DFT results

| compound | space group | theory | result |
|---|---|---|---|
| Sn3Sc2Y3 | P6_3/mcm, #193 | DFT (r2SCAN) | n(Y 4d) per atom summed over filled states 2.0; centroid of the occupied Y 4d PDOS (EF = 0) -1.53 eV; n(Sc 3d) per atom summed over filled states 1.8; centroid of the occupied Sc 3d PDOS (EF = 0) -1.56 eV; n(Sn 5s) per atom summed over filled states 1.4; centroid of the occupied Sn 5s PDOS (EF = 0) -7.56 eV |
| LaAg2Al | P63/mmc | DFT (r2SCAN) | n(Al 3p) per atom summed over filled states 2.6; centroid of the occupied Al 3p PDOS (EF = 0) -2.21 eV |
| CuIr3Ba2Sb4 | P-4m2, #115 | DFT (r2SCAN) | n(Sb 5s) per atom summed over filled states 1.7; centroid of the occupied Sb 5s PDOS (EF = 0) -9.88 eV; n(Sb 5p) per atom summed over filled states 3.6; centroid of the occupied Sb 5p PDOS (EF = 0) -3.59 eV |
| InZnSc6 | P4/mmm, #123 | DFT (r2SCAN) | n(In 5p) per atom summed over filled states 3.0; centroid of the occupied In 5p PDOS (EF = 0) -1.87 eV |
| OsCs2Cl6 | I4/mmm, #139 | r2SCAN+rVV10 | n(Cs 5p) per atom summed over filled states 6.0; barycentre of the filled part of the Cs 5p band referenced to the valence band edge Ev -7.44 eV; n(Os 5d) per atom summed over filled states 6.0; barycentre of the filled part of the Os 5d band referenced to the valence band edge Ev -3.56 eV; n(Cl 3p) per atom summed over filled states 5.5; barycentre of the filled part of the Cl 3p band referenced to the valence band edge Ev -3.25 eV |
| Fe3B7O13Cl | R3c, #161 | r2SCAN+U | n(Fe 3d) per atom summed over filled states 6.2; barycentre of the filled part of the Fe 3d band referenced to the valence band edge Ev -3.33 eV; n(B 2p) per atom summed over filled states 1.1; barycentre of the filled part of the B 2p band referenced to the valence band edge Ev -7.00 eV; n(O 2p) per atom summed over filled states 5.0; barycentre of the filled part of the O 2p band referenced to the valence band edge Ev -4.80 eV |
| AlTiPt2 | Pmmn, #59 | DFT (r2SCAN) | n(Pt 5d) per atom summed over filled states 8.9; centroid of the occupied Pt 5d PDOS (EF = 0) -4.30 eV; n(Ti 3d) per atom summed over filled states 2.8; centroid of the occupied Ti 3d PDOS (EF = 0) -2.76 eV; n(Al 3p) per atom summed over filled states 2.5; centroid of the occupied Al 3p PDOS (EF = 0) -4.23 eV |
| V2O5 | Cc, #9 | DFT (r2SCAN) | n(V 3d) per atom summed over filled states 2.9; barycentre of the filled part of the V 3d band referenced to the valence band edge Ev -3.41 eV; n(O 2p) per atom summed over filled states 4.7; barycentre of the filled part of the O 2p band referenced to the valence band edge Ev -2.37 eV |
| ScRu3Al2 | Cmmm | DFT (r2SCAN) | n(Sc 3d) per atom summed over filled states 1.8; centroid of the occupied Sc 3d PDOS (EF = 0) -2.15 eV; n(Ru 4d) per atom summed over filled states 7.5; centroid of the occupied Ru 4d PDOS (EF = 0) -1.98 eV; n(Al 3p) per atom summed over filled states 2.1; centroid of the occupied Al 3p PDOS (EF = 0) -3.19 eV |
| PtPd2RhFe2 | Pmc2_1, #26 | DFT (r2SCAN) | n(Pt 5d) per atom summed over filled states 9.0; centroid of the occupied Pt 5d PDOS (EF = 0) -3.61 eV |
| Y2Pt9In | P4/mmm | DFT (r2SCAN) | n(In 5p) per atom summed over filled states 2.0; centroid of the occupied In 5p PDOS (EF = 0) -4.75 eV |
| ζ-Zn13Mn | - | DFT (r2SCAN) | n(Mn 3d) per atom summed over filled states 5.7; centroid of the occupied Mn 3d PDOS (EF = 0) -3.52 eV; n(Zn 3d) per atom summed over filled states 10; centroid of the occupied Zn 3d PDOS (EF = 0) -8.00 eV |
| Ba4LaTa10O30 | Imm2 | DFT (r2SCAN) | n(Ta 5d) per atom summed over filled states 2.3; centroid of the occupied Ta 5d PDOS (EF = 0) -6.96 eV; n(O 2p) per atom summed over filled states 4.9; centroid of the occupied O 2p PDOS (EF = 0) -5.65 eV |
| Sc2MgCoC | P4/mmm | DFT (r2SCAN) | n(Sc 3d) per atom summed over filled states 2.0; centroid of the occupied Sc 3d PDOS (EF = 0) -1.93 eV; n(Co 3d) per atom summed over filled states 7.7; centroid of the occupied Co 3d PDOS (EF = 0) -2.61 eV; n(C 2p) per atom summed over filled states 3.5; centroid of the occupied C 2p PDOS (EF = 0) -3.90 eV |
| Al2Mn5B2 | Cmce, #64 | DFT (r2SCAN) | n(Mn 3d) per atom summed over filled states 5.8; centroid of the occupied Mn 3d PDOS (EF = 0) -2.66 eV; n(Al 3p) per atom summed over filled states 2.4; centroid of the occupied Al 3p PDOS (EF = 0) -3.71 eV; n(B 2p) per atom summed over filled states 2.8; centroid of the occupied B 2p PDOS (EF = 0) -4.60 eV |
| Ca8Sn2Bi | C2/m | DFT (r2SCAN) | n(Sn 5s) per atom summed over filled states 1.7; centroid of the occupied Sn 5s PDOS (EF = 0) -7.35 eV; n(Sn 5p) per atom summed over filled states 4.5; centroid of the occupied Sn 5p PDOS (EF = 0) -1.90 eV; n(Bi 6s) per atom summed over filled states 1.9; centroid of the occupied Bi 6s PDOS (EF = 0) -11.11 eV |